Computed values

Zr3Cu4Si6 in I4/mmm, r2SCAN structure | r2SCAN | ballistic conductance per unit area across the (001) plane: 0.169 ×10¹⁵ S/m² | ballistic conductance per unit area across the (100) plane: 0.365 ×10¹⁵ S/m² | ballistic conductance per unit area across the (110) plane: 0.340 ×10¹⁵ S/m² | ballistic conductance per unit area across the (101) plane: 0.364 ×10¹⁵ S/m² | ballistic conductance per unit area across the (111) plane: 0.339 ×10¹⁵ S/m²
Ta5GeB2 in I4/mcm, crystal structure from r2SCAN | LAK | ballistic conductance per unit area across the (001) plane: 0.366 ×10¹⁵ S/m² | ballistic conductance per unit area across the (100) plane: 0.406 ×10¹⁵ S/m² | ballistic conductance per unit area across the (110) plane: 0.398 ×10¹⁵ S/m² | ballistic conductance per unit area across the (101) plane: 0.396 ×10¹⁵ S/m² | ballistic conductance per unit area across the (111) plane: 0.397 ×10¹⁵ S/m²
RbCu4S3 in P4/mmm, r2SCAN structure | HSE06 | ballistic conductance per unit area across the (001) plane: 0.0860 ×10¹⁵ S/m² | ballistic conductance per unit area across the (100) plane: 0.300 ×10¹⁵ S/m² | ballistic conductance per unit area across the (110) plane: 0.288 ×10¹⁵ S/m² | ballistic conductance per unit area across the (101) plane: 0.288 ×10¹⁵ S/m² | ballistic conductance per unit area across the (111) plane: 0.282 ×10¹⁵ S/m²
NiSi (nickel silicide) in Pmmn, in the setting with a < b | PBEsol (remark: not checked against measurements) | ballistic conductance per unit area across the (001) plane: 0.619 ×10¹⁵ S/m² | ballistic conductance per unit area across the (100) plane: 0.534 ×10¹⁵ S/m² | ballistic conductance per unit area across the (010) plane: 0.507 ×10¹⁵ S/m² | ballistic conductance per unit area across the (110) plane: 0.523 ×10¹⁵ S/m² | ballistic conductance per unit area across the (101) plane: 0.596 ×10¹⁵ S/m² | ballistic conductance per unit area across the (011) plane: 0.573 ×10¹⁵ S/m²
MgPd5P in P4/mmm, r2SCAN structure | r2SCAN | ballistic conductance per unit area across the (001) plane: 0.452 ×10¹⁵ S/m² | ballistic conductance per unit area across the (100) plane: 0.337 ×10¹⁵ S/m² | ballistic conductance per unit area across the (110) plane: 0.360 ×10¹⁵ S/m² | ballistic conductance per unit area across the (101) plane: 0.405 ×10¹⁵ S/m² | ballistic conductance per unit area across the (111) plane: 0.402 ×10¹⁵ S/m²
rock-salt SnP in Fm-3m | LAK (remark: not checked against measurements) | ballistic conductance per unit area across the (001) plane: 0.709 ×10¹⁵ S/m² | ballistic conductance per unit area across the (110) plane: 0.811 ×10¹⁵ S/m² | ballistic conductance per unit area across the (111) plane: 0.854 ×10¹⁵ S/m² | mean ballistic G/A, averaged over all planes: 0.799 ×10¹⁵ S/m²
LaNiSi (lanthanum nickel silicide) in I4_1md, crystal structure from r2SCAN | PBEsol | ballistic conductance per unit area across the (001) plane: 0.243 ×10¹⁵ S/m² | ballistic conductance per unit area across the (100) plane: 0.377 ×10¹⁵ S/m² | ballistic conductance per unit area across the (110) plane: 0.403 ×10¹⁵ S/m² | ballistic conductance per unit area across the (101) plane: 0.373 ×10¹⁵ S/m² | ballistic conductance per unit area across the (111) plane: 0.397 ×10¹⁵ S/m²
LaRu2Ge2 (lanthanum ruthenium germanide) in I4/mmm, crystal structure from r2SCAN | r2SCAN | ballistic conductance per unit area across the (001) plane: 0.586 ×10¹⁵ S/m² | ballistic conductance per unit area across the (100) plane: 0.321 ×10¹⁵ S/m² | ballistic conductance per unit area across the (110) plane: 0.343 ×10¹⁵ S/m² | ballistic conductance per unit area across the (101) plane: 0.381 ×10¹⁵ S/m² | ballistic conductance per unit area across the (111) plane: 0.352 ×10¹⁵ S/m²
Mg in Im-3m | r2SCAN (remark: not checked against measurements; the lattice has imaginary phonons at 295 K in one or more functionals) | ballistic conductance per unit area across the (001) plane: 0.801 ×10¹⁵ S/m² | ballistic conductance per unit area across the (110) plane: 0.822 ×10¹⁵ S/m² | ballistic conductance per unit area across the (111) plane: 0.832 ×10¹⁵ S/m² | mean ballistic G/A, averaged over all planes: 0.825 ×10¹⁵ S/m²
TaNiP2 (tantalum nickel phosphide) in Pnma, r2SCAN-relaxed structure, b < a < c | HSE06 | ballistic conductance per unit area across the (111) plane: 0.307 ×10¹⁵ S/m²
SrIn3 in P63/mmc, r2SCAN structure | r2SCAN + SOC | ballistic conductance per unit area across the (0001) plane: 0.605 ×10¹⁵ S/m² | ballistic conductance per unit area across the (10-10) plane: 0.421 ×10¹⁵ S/m² | ballistic conductance per unit area across the (11-20) plane: 0.436 ×10¹⁵ S/m² | ballistic conductance per unit area across the (10-11) plane: 0.570 ×10¹⁵ S/m²
Lu5Au2Te2 (lutetium gold telluride) in Cmce, crystal structure from r²SCAN, cell edges b, c, a in order of increasing length | r2SCAN (remark: without dispersion, so weakly bound layers or chains may lie too far apart) | ballistic conductance per unit area across the (001) plane: 0.267 ×10¹⁵ S/m² | ballistic conductance per unit area across the (100) plane: 0.124 ×10¹⁵ S/m² | ballistic conductance per unit area across the (010) plane: 0.224 ×10¹⁵ S/m² | ballistic conductance per unit area across the (110) plane: 0.209 ×10¹⁵ S/m² | ballistic conductance per unit area across the (101) plane: 0.244 ×10¹⁵ S/m² | ballistic conductance per unit area across the (011) plane: 0.240 ×10¹⁵ S/m²
LaRhIn2 in Cmcm, r2SCAN structure, axes a < c < b | LAK | ballistic conductance per unit area across the (111) plane: 0.362 ×10¹⁵ S/m²
B2 TiOs in Pm-3m, r2SCAN structure | HSE06 | ballistic conductance per unit area across the (001) plane: 0.219 ×10¹⁵ S/m² | ballistic conductance per unit area across the (110) plane: 0.220 ×10¹⁵ S/m² | ballistic conductance per unit area across the (111) plane: 0.221 ×10¹⁵ S/m²
intermetallic Ni2In3 in P-3m1, crystal structure from r2SCAN | r2SCAN + SOC | ballistic conductance per unit area across the (0001) plane: 0.424 ×10¹⁵ S/m² | ballistic conductance per unit area across the (10-10) plane: 0.550 ×10¹⁵ S/m² | ballistic conductance per unit area across the (11-20) plane: 0.538 ×10¹⁵ S/m² | ballistic conductance per unit area across the (10-11) plane: 0.521 ×10¹⁵ S/m²
intermetallic Mg3In in P6_3/mmc, crystal structure from r2SCAN | HSE06 | ballistic conductance per unit area across the (0001) plane: 0.742 ×10¹⁵ S/m² | ballistic conductance per unit area across the (10-10) plane: 0.687 ×10¹⁵ S/m² | ballistic conductance per unit area across the (11-20) plane: 0.705 ×10¹⁵ S/m² | ballistic conductance per unit area across the (10-11) plane: 0.740 ×10¹⁵ S/m²